First-principles data

With DFT (PBEsol), we obtain for Co diffusion along the bcc Nb Σ5[001](310) STGB (remark: the same calculation in r2SCAN missed its lab check; metastable, as the host can rebuild around the defect) an energy of substitutional Co above the most favourable Co configuration there of 0.30 eV and an energy of interstitial or interstitialcy Co above the most favourable Co configuration there of 0.00 eV.